Q: What does PBEsol ΔSCF on r2SCAN+rVV10 geometries give for a B atom (in B2H5; bonded to 4 H and B) of the adsorbed product of the step O-H* + B2H6 → O-B2H5* + H2 on (101) surface of α-cristobalite SiO2 with a single-silanol density of 4.9 nm⁻² (coverage 0.61 × 10¹⁴ cm⁻²) (remark: its lab check passed, but had no case like this; the product may have lower forms)?
A: The B 1s core-electron binding energy (CEBE) from the adsorbate-free substrate's vacuum level on a scale anchored to one measured line is 195.70 eV.